Simulation summary

We ran M05 on Li2InAlSe4 (I-42m) and found that its calculated maximum bandgap in the neighbourhood of the Fermi energy is 3.676 eV and its calculated gap between the highest occupied and lowest unoccupied levels is 3.676 eV.
We ran r2SCAN+rVV10 on orthorhombic VRb2As2 (No. 72) and found that its maximum spin magnetic moment on a single atom is 1.433 Bohr magnetons.
We ran r2SCAN meta-GGA on a (100)-oriented orthorhombic ordered Hg0.5Zn0.5S surface (No. 33) (film thickness 10.2 Å) and found that its surface formation energy is 0.3 J/m².
When orthorhombic AlAsO4 (No. 65) is calculated with r2SCAN0, the calculated maximum bandgap in the neighbourhood of the Fermi energy is 5.196 eV and the calculated gap between the highest occupied and lowest unoccupied levels is 5.196 eV.
We ran r2SCAN meta-GGA on a (100)-oriented tetragonal Sn3AuBa surface (No. 107) (film thickness 10.0 Å) and found that its average nearest-neighbor distance is 2.923 Å, its geometric slab thickness excluding atomic radii is 7.906 Å and its closest atom–atom distance is 2.676 Å.
When a neutral Ga vacancy in Mg2In3GaO8 (R-3m) (56-atom cell) is calculated with r2SCAN meta-GGA, the mean outward relaxation of the nearest neighbours around the defect is 0.346 Å and the maximum atomic displacement in the host lattice is 0.346 Å.
When UMnO4 (Imma) is calculated with PBEsol+SOC (remark: doubtful: the moment doesn't fit the electron count, so bands are partly filled on this k-mesh), the maximum spin magnetic moment on a single atom is 4.076 Bohr magnetons and the maximum on-site orbital magnetic moment (absolute value) is 0.511 Bohr magnetons.
We ran DFT (PBEsol) on cubic Co7Nb (No. 225) and found that its DOS within ~0.4 eV of E_F is 1.216 states/eV per atom, its electron spin polarization in an energy window around E_F is -37.35 % and its maximum spin magnetic moment on a single atom is 1.727 Bohr magnetons.
We ran DFT (PBEsol) on Al3BN2P2 (P3m1) (remark: without LO-TO splitting) and found that its highest phonon wavenumber at q = 0 (without LO–TO splitting) is 867 cm^-1.
We ran HSE06 hybrid DFT on a neutral O vacancy (4-fold site) in BaH4O3 (Pmc21) (32-atom cell) and found that its mean outward relaxation of the nearest neighbours around the defect is -0.679 Å and its maximum atomic displacement in the host lattice is 0.709 Å.
We ran PET-OMat-S (machine-learned potential) on tetragonal NiPd4Fe4 (No. 139) (remark: without LO-TO splitting) and found that its highest phonon wavenumber at q = 0 (without LO–TO splitting) is 233 cm^-1.
Measurements on undoped In2Ge2O7 (C2/m) find a band gap of 4.43 eV. When Cd_Ge in monoclinic In2Ge2O7 (1 in every 6 substituted) is calculated with HSE06 hybrid DFT, the calculated maximum bandgap in the neighbourhood of the Fermi energy is 1.962 eV, the calculated gap between the highest occupied and lowest unoccupied levels is 1.962 eV, the net spin magnetic moment per cell is 2 Bohr magnetons and the maximum spin magnetic moment on a single atom is 0.741 Bohr magnetons.
We ran PBEsol+SOC on tetragonal ordered UMo0.5W0.5N4 (No. 139) and found that its DOS within ~0.4 eV of E_F is 0.538 states/eV per atom.
We ran r2SCAN meta-GGA on hexagonal GaIn2Mg6 (No. 189) and found that its cell parameter a is 8.036 Å, its cell length c is 3.484 Å, its ρ_calc is 3.793 g/cc, its average nearest-neighbor distance is 2.882 Å and its closest atom–atom distance is 2.781 Å.
We ran PET-MAD-S 1.6 (machine-learned potential) on a (010)-oriented orthorhombic AgNa2Cl3 surface (No. 71) (film thickness 11.1 Å) and found that its surface formation energy is 0.2 J/m².
We ran HSE06 hybrid DFT on a neutral Zr-on-Y antisite (site 2 of 2) in Y2MnZrS6 (R3) (30-atom cell, from the pure elements) (remark: doubtful: it includes the strain energy of another functional's geometry) and found that its formation energy is 1.8 eV.